formula, symmetry, method, result
Cu2SnSe2S, No. 36, r2SCAN, mean Cu Bader volume 14.9 Å3; mean Sn Bader volume 20.9 Å3; mean Se Bader volume 28.4 Å3; mean S Bader volume 25.3 Å3
BaAlSi2, No. 62, r2SCAN, average volume per atom 24 A^3/atom